compound  space group  theory  result
VNb2TaN4  No. 156  DFT-PBEsol  elastic stiffness coefficient c33 836.2 GPa; elastic stiffness coefficient c44 237.5 GPa; Voigt-Reuss-Hill Poisson ratio ν_VRH 0.220; isotropic aggregate V_P 8.226 km s⁻¹; v_t (polycrystal) 4.926 km s⁻¹; elastic Debye temperature θ_D 750.1 K
Hf2PtNiSi2  R3m  HISS  elastic stiffness coefficient c33 317.3 GPa; elastic stiffness coefficient c44 86.88 GPa; Voigt-Reuss-Hill Poisson ratio ν_VRH 0.281; isotropic aggregate V_P 5.246 km s⁻¹; v_t (polycrystal) 2.893 km s⁻¹; elastic Debye temperature θ_D 372.2 K
Be2GeSiP4  No. 82  DFT-PBEsol  elastic stiffness coefficient c33 162.7 GPa; elastic stiffness coefficient c44 81.16 GPa; Voigt-Reuss-Hill Poisson ratio ν_VRH 0.212; isotropic aggregate V_P 7.857 km s⁻¹; v_t (polycrystal) 4.749 km s⁻¹; elastic Debye temperature θ_D 608.1 K
NbZr3C2N2  No. 187  DFT-PBEsol  elastic stiffness coefficient c33 539.7 GPa; elastic stiffness coefficient c44 136.4 GPa; Voigt-Reuss-Hill Poisson ratio ν_VRH 0.249; isotropic aggregate V_P 8.065 km s⁻¹; v_t (polycrystal) 4.665 km s⁻¹; elastic Debye temperature θ_D 677.3 K
Al3PdZr2  No. 194  DFT-PBEsol  elastic stiffness coefficient c33 226.3 GPa; elastic stiffness coefficient c44 81.12 GPa; Voigt-Reuss-Hill Poisson ratio ν_VRH 0.248; isotropic aggregate V_P 6.308 km s⁻¹; v_t (polycrystal) 3.649 km s⁻¹; elastic Debye temperature θ_D 469.4 K
MgYPd5P2  P4/mmm  DFT-PBEsol  elastic stiffness coefficient c33 221.2 GPa; elastic stiffness coefficient c44 73.63 GPa; Voigt-Reuss-Hill Poisson ratio ν_VRH 0.326; isotropic aggregate V_P 5.247 km s⁻¹; v_t (polycrystal) 2.664 km s⁻¹; elastic Debye temperature θ_D 356.8 K
CaB2C2  No. 140  DFT-r2SCAN  elastic stiffness coefficient c33 151.9 GPa; elastic stiffness coefficient c44 60.04 GPa; Voigt-Reuss-Hill Poisson ratio ν_VRH 0.209; isotropic aggregate V_P 10.20 km s⁻¹; v_t (polycrystal) 6.184 km s⁻¹; elastic Debye temperature θ_D 926.0 K
TiCr2Ag2Se6  No. 162  DFT-PBEsol  elastic stiffness coefficient c33 90.42 GPa; elastic stiffness coefficient c44 13.31 GPa; largest atomic spin magnetic moment 2.846 Bohr magnetons; Voigt-Reuss-Hill Poisson ratio ν_VRH 0.376; isotropic aggregate V_P 3.896 km s⁻¹; v_t (polycrystal) 1.737 km s⁻¹
Ca4Ag2Ga  R-3m  DFT-PBEsol  elastic stiffness coefficient c33 57.22 GPa; elastic stiffness coefficient c44 19.15 GPa; Voigt-Reuss-Hill Poisson ratio ν_VRH 0.264; isotropic aggregate V_P 3.878 km s⁻¹; v_t (polycrystal) 2.196 km s⁻¹; elastic Debye temperature θ_D 242.2 K
PtFeTa4  No. 124  DFT-PBEsol  elastic stiffness coefficient c33 437.6 GPa; elastic stiffness coefficient c44 83.50 GPa; Voigt-Reuss-Hill Poisson ratio ν_VRH 0.350; isotropic aggregate V_P 4.599 km s⁻¹; v_t (polycrystal) 2.210 km s⁻¹; elastic Debye temperature θ_D 292.0 K
TiZr2Si2  No. 127  DFT-PBEsol  elastic stiffness coefficient c33 218.5 GPa; elastic stiffness coefficient c44 128.1 GPa; Voigt-Reuss-Hill Poisson ratio ν_VRH 0.225; isotropic aggregate V_P 7.107 km s⁻¹; v_t (polycrystal) 4.233 km s⁻¹; elastic Debye temperature θ_D 540.0 K
Pd4Te  No. 114  DFT-PBEsol  elastic stiffness coefficient c33 166.2 GPa; elastic stiffness coefficient c44 37.73 GPa; highest Γ-point phonon frequency of the simulation cell 228.4 cm^-1; Voigt-Reuss-Hill Poisson ratio ν_VRH 0.407; isotropic aggregate V_P 4.236 km s⁻¹; v_t (polycrystal) 1.674 km s⁻¹
BiKSeTe  No. 160  DFT-PBEsol  elastic stiffness coefficient c33 46.26 GPa; elastic stiffness coefficient c44 19.92 GPa; Voigt-Reuss-Hill Poisson ratio ν_VRH 0.261; isotropic aggregate V_P 3.075 km s⁻¹; v_t (polycrystal) 1.750 km s⁻¹; elastic Debye temperature θ_D 180.9 K
AgAu2RhSc4  No. 166  DFT-PBEsol  elastic stiffness coefficient c33 183.8 GPa; elastic stiffness coefficient c44 22.70 GPa; Voigt-Reuss-Hill Poisson ratio ν_VRH 0.377; isotropic aggregate V_P 4.232 km s⁻¹; v_t (polycrystal) 1.884 km s⁻¹; elastic Debye temperature θ_D 240.1 K
InCuAgAu  No. 156  DFT-PBEsol  elastic stiffness coefficient c33 177.2 GPa; elastic stiffness coefficient c44 37.42 GPa; Voigt-Reuss-Hill Poisson ratio ν_VRH 0.387; isotropic aggregate V_P 3.525 km s⁻¹; v_t (polycrystal) 1.512 km s⁻¹; elastic Debye temperature θ_D 198.1 K
Cu3Ag5  No. 160  DFT-PBEsol  elastic stiffness coefficient c33 205.2 GPa; elastic stiffness coefficient c44 35.03 GPa; Voigt-Reuss-Hill Poisson ratio ν_VRH 0.371; isotropic aggregate V_P 4.205 km s⁻¹; v_t (polycrystal) 1.901 km s⁻¹; elastic Debye temperature θ_D 259.8 K
Al2GeTe  I-42d  DFT-PBEsol  elastic stiffness coefficient c33 82.68 GPa; elastic stiffness coefficient c44 36.37 GPa; Voigt-Reuss-Hill Poisson ratio ν_VRH 0.274; isotropic aggregate V_P 4.815 km s⁻¹; v_t (polycrystal) 2.687 km s⁻¹; elastic Debye temperature θ_D 298.4 K
SnLaMg  No. 139  DFT-PBEsol  elastic stiffness coefficient c33 112.0 GPa; elastic stiffness coefficient c44 25.02 GPa; Voigt-Reuss-Hill Poisson ratio ν_VRH 0.241; isotropic aggregate V_P 4.235 km s⁻¹; v_t (polycrystal) 2.474 km s⁻¹; elastic Debye temperature θ_D 269.3 K
GaPdLa  No. 187  DFT-PBEsol  elastic stiffness coefficient c33 70.95 GPa; elastic stiffness coefficient c44 22.88 GPa; Voigt-Reuss-Hill Poisson ratio ν_VRH 0.409
Ga3PdSc2  No. 194  DFT-PBEsol  elastic stiffness coefficient c33 214.6 GPa; elastic stiffness coefficient c44 65.05 GPa; Voigt-Reuss-Hill Poisson ratio ν_VRH 0.265; isotropic aggregate V_P 5.383 km s⁻¹; v_t (polycrystal) 3.042 km s⁻¹; elastic Debye temperature θ_D 394.5 K
Sn4SbP2  R-3m  DFT-PBEsol  elastic stiffness coefficient c33 80.71 GPa; elastic stiffness coefficient c44 43.67 GPa; Voigt-Reuss-Hill Poisson ratio ν_VRH 0.288; isotropic aggregate V_P 3.851 km s⁻¹; v_t (polycrystal) 2.103 km s⁻¹; elastic Debye temperature θ_D 240.3 K
Mo3VTa2  No. 123  DFT-PBEsol  elastic stiffness coefficient c33 403.9 GPa; elastic stiffness coefficient c44 52.60 GPa; Voigt-Reuss-Hill Poisson ratio ν_VRH 0.363; isotropic aggregate V_P 5.241 km s⁻¹; v_t (polycrystal) 2.429 km s⁻¹; elastic Debye temperature θ_D 326.2 K
GaHf4AsN2  No. 187  DFT-PBEsol  elastic stiffness coefficient c33 305.1 GPa; elastic stiffness coefficient c44 140.3 GPa; Voigt-Reuss-Hill Poisson ratio ν_VRH 0.246; isotropic aggregate V_P 5.122 km s⁻¹; v_t (polycrystal) 2.971 km s⁻¹; elastic Debye temperature θ_D 397.6 K
AgZr5  No. 123  DFT-PBEsol  elastic stiffness coefficient c33 135.6 GPa; elastic stiffness coefficient c44 57.39 GPa; Voigt-Reuss-Hill Poisson ratio ν_VRH 0.338; isotropic aggregate V_P 4.538 km s⁻¹; v_t (polycrystal) 2.245 km s⁻¹; elastic Debye temperature θ_D 270.8 K